{"compound": "hexagonal cadmium sulphide", "system": "germanium substituting for sulfur (Ge_S)", "method": "DD-RSH-CAM", "d_min(Ge–Cd), q = 0 [Å]": 2.61, "distance of the Ge atom from the lattice site, charge 0 [Å]": 0.06, "d_min(Ge–Cd), q = -1 [Å]": 2.55, "distance of the Ge atom from the lattice site, charge -1 [Å]": 0.10, "d_min(Ge–Cd), q = -2 [Å]": 2.51, "distance of the Ge atom from the lattice site, charge -2 [Å]": 0.03}